{"compound": "Hf3SSe5", "space_group": "No. 146", "system": "two-dimensional (2D) nanosheet, 2L", "method": "HSE06@PBE", "ionization energy [eV]": 6.1}
{"compound": "MoWS4", "system": "neutral molybdenum vacancy (V_Mo) in a sheet, periodic cell with 36 atoms", "method": "hybrid DFT (HSE06)", "ionization energy [eV]": 6.2}
{"compound": "GeS", "system": "sheet", "method": "HSE03", "ionization energy [eV]": 5.4}
{"compound": "orthorhombic barium cerium oxide(0 0 1) slab", "space_group": "No. 62", "system": "film thickness 9.3 Å", "method": "DFT (r2SCAN)", "ionization energy [eV]": 5.3}